{"compound": "amorphous SiO2 with 4.1 OH per nm²", "system": "band of the antisymmetric Hf-O stretch of O bonded to C and Hf (mixed with the O-C stretch of CH3 bonded to O; one mode per cell) at the reacting site before the step O-H* + O-Hf(OMe)3* → (O)2Hf(OMe)2* + MeOH (earlier: Hf(OMe)4 monomer binds at O-H and loses OMe as MeOH), 1.5 nm² cell", "method": "GGA-PBEsol", "remark": "not checked against measurements; one small patch, and a learned potential made the glass; less sure, as it couples to atoms that were held; rough, from few k-points", "infrared intensity per cell, sum of the two in-plane polarizations [km/mol]": 59}